DFT results

r²SCAN run on TaSe4 (tantalum selenide) (P4/mcc, No. 124) finished: calculated band gap = 0.00 eV
HSE06@PBE run on Al6Ga2P7N (Cm, No. 8) finished: calculated band gap = 1.30 eV
SCAN run on AsN, freestanding sheet finished: calculated band gap = 2.14 eV
GGA-PBEsol run on Ru2PAs (Pmn21), (100) surface, 6.4 Å film finished: calculated band gap = 0.00 eV
PBEsol0 run on Cs3RbBr2I2 (R-3m), (10-10) surface, 7.4 Å film finished: calculated band gap = 4.43 eV
GGA-PBE run on VPdNi2Ge2 (vanadium palladium nickel germanide) (P4mm, No. 99) finished: calculated band gap = 0.00 eV
PBE0@PBE run on Li2NbBiO6 (lithium niobium bismuth oxide) (R-3, No. 148), (11-20)-oriented surface, t_film = 7.9 Å finished: calculated band gap = 3.09 eV
r²SCAN run on CdSiNSb(11-20) slab (P3m1, No. 156), t_film = 3.9 Å finished: calculated band gap = 1.84 eV
GGA-PBE run on ZrSiC2(11-20) slab (R3m, No. 160), t_film = 6.6 Å finished: calculated band gap = 0.71 eV
HSE run on BN (Fmm2, No. 42), freestanding sheet, layer count 1 finished: calculated band gap = 5.64 eV; vs lab value: BN (hexagonal, P63/mmc): band gap 5.9 eV (monolayer, 298 K, approximate value)
LAK run on MgZnNF (P-6m2, No. 187) finished: calculated band gap = 0.33 eV
r²SCAN run on YSc2N3 (yttrium scandium nitride) (C2/m, No. 12), (010)-oriented surface, t_film = 9.9 Å finished: calculated band gap = 0.96 eV
PBE0@PBE run on α-cristobalite SiO2(001) slab, t_film = 8.9 Å finished: calculated band gap = 6.41 eV; vs lab value: bulk SiO2 (quartz, P3121): band gap 9.0 eV (approximate)
optB88-vdW run on InN (indium nitride) finished: calculated band gap = 0.00 eV; vs lab value: band gap 0.67 eV (wurtzite, 300 K)
r²SCAN run on ε-Au3In(100) slab, t_film = 7.1 Å finished: calculated band gap = 0.00 eV
HSE06@PBE run on BiNbCl8 (bismuth niobium chloride) (P2, No. 3) finished: calculated band gap = 3.02 eV